We ran r2SCAN+rVV10 on the reconstructed (101) surface of α-cristobalite SiO<sub>2</sub> with NH<sub>2</sub>, with 4.9 HF per nm² adsorbed (1.63 nm² supercell) (remark: the surface is metastable, as it has a lower form) and found that its mean Bader charge (added F bonded to 1 Si) is -0.88 e and its mean F-Si bond length (added F bonded to 1 Si) is 1.637 Å.